RhAuCd2In2 (P4/mmm), superlattice, 2/2 stacking by PET-MAD-S 1.6 (machine-learned potential) → elastic modulus C44 11.80 GPa, ν (Hill average) 0.424, polycrystalline P-wave velocity 3.147 km/s, polycrystalline shear wave velocity 1.145 km/s, ΘD (elastic) 137.2 K
FeCo4Pd3 (I4/mmm) by MACE-MPA-0 (machine-learned potential) → cell volume per atom 13.0 A^3/atom